Computed values

the surface reaction PF_ad → F_ad + P_ad on the mixed Ru–Si termination of RuSi(110) (structure type CsCl) was studied in RPBE//rev-vdW-DF2, where its activation barrier from the adsorbed reactant equals 0.35 eV.
Within r²SCAN+rVV10//rev-vdW-DF2, the surface reaction CH2C(C)C(C)CO_ads → CH2C(C)CC_ads + CO_ads over Ru(0001) (remark: the same calculation in rev-vdW-DF2 missed its lab check) is found to have an activation barrier from the adsorbed reactant of 0.71 eV.
Within rev-vdW-DF2, the reaction Si(CH3)2(N(C(CH3)(NCH3))(CH3))* → Me-amd* + Si(CH3)2* on Ir(111) (Me-amd: N,N'-dimethylacetamidinate) (remark: this method missed its lab check) is found to have an activation barrier from the adsorbed reactant of 0.30 eV.
Within RPBE//rev-vdW-DF2, Rh(111): AlH2(N(CH3)3)* -> AlH(N(CH3)3)* + H* is found to have an activation barrier from the adsorbed reactant of 0.05 eV.
decomposition of surface-bound Mo(cyclo-CCHCHCHCH)(CO)2(NO) to adsorbed Mo(CO)2(NO) and adsorbed cyclo-CCHCHCHCH on molybdenum (110) was studied in optB88-vdW//rev-vdW-DF2 (remark: the same calculation in rev-vdW-DF2 missed its lab check; a ligand is bound by another atom than usual; the barrier may be far too high, as the path may not begin at the reactant's lowest pose; DFT didn't follow the whole path), where its activation barrier from the adsorbed reactant equals 2.66 eV.
Within RPBE//rev-vdW-DF2, the reaction AlH2(Cp)* → AlH2* + (Cp)* on Al/Sc-terminated Al3Sc(111) is found to have an activation barrier from the adsorbed reactant of 0.22 eV and an energy of the transition state relative to the gas-phase reactant of -0.51 eV.
Within RPBE//rev-vdW-DF2, the reaction AlH2* → AlH* + H* on Al/Rh-terminated RhAl(110) is found to have an activation barrier from the adsorbed reactant of 0.05 eV.
the dissociation of adsorbed HCHO into adsorbed HCO and H on Co(0001) was studied in RPBE//rev-vdW-DF2, where its activation barrier from the adsorbed reactant equals 0.23 eV and its energy of the transition state relative to the gas-phase reactant equals -0.02 eV.